According to r2SCANh, monoclinic CdS2O7 (#5) has a computed minimum direct energy gap of 6.08 eV, a density of 3.45 g cm⁻³ and a formation energy with respect to competing phases of 15 meV atom⁻¹.

According to r2SCAN meta-GGA, YbTaO2N (Pnma) (remark: the magnetic order is undecided) has a largest atom-resolved magnetic moment of 0.13 Bohr magnetons, a magnetization of 0.02 T, a modulus of the electron spin polarization P(E_F) of 82 % and an energy by which FM order is favored over the best competing order of 3 meV per magnetic atom.

According to DFT (PBE), orthorhombic Cs2AgBi (#63) has a density of 5.25 g cm⁻³, a formation energy with respect to competing phases of -60 meV atom⁻¹ and a cohesive energy E_c of 1.96 eV atom⁻¹.

At the r2SCAN meta-GGA level, tetragonal K2CoMnS4 (#82) shows a ΔE_f of -0.96 eV atom⁻¹.